Simulation summary

At the ωB97X-D3(BJ) level, gaseous TiOBr⁻ (triplet, anion of: bromooxotitanium) shows a mode 1 harmonic frequency (3 modes sorted low to high) of 126 cm^-1, a mode 2 harmonic frequency (3 modes sorted low to high) of 256 cm^-1 and a mode 3 harmonic frequency (3 modes sorted low to high) of 979 cm^-1.
According to HISS, the O-site N dopant in amorphous InGaZnO (In/Ga/Zn = 1/2/1) (at an O site originally bonded to Ga at 1.86 Å, In at 2.06 Å, In at 2.16 Å, Fermi level at the conduction band minimum, against ½N2 and ½O2) (remark: a learned potential made the glass; not checked against measurements, and a related check on crystals missed; one site in one model; may include the glass's own relaxation) has a formation energy at charge +1 of 6.50 eV and a formation energy at charge -1 of 3.79 eV.
At the ωB97M-V//ωB97X-D3(BJ) level, the gas-phase dissociative ionization e⁻ + InF2 → InF⁺ + F + 2 e⁻ (remark: not checked against measurements) shows an Eth (thermochemical, 0 K) of 12.56 eV.
At the PBE0-D3(BJ)//ωB97X-D3(BJ) level, the gas-phase dissociation Si(NH2)(OMe)3 → Si(OMe)3 + NH2 (remark: not checked against measurements) shows a bond cleavage energy at 0 K of 4.73 eV.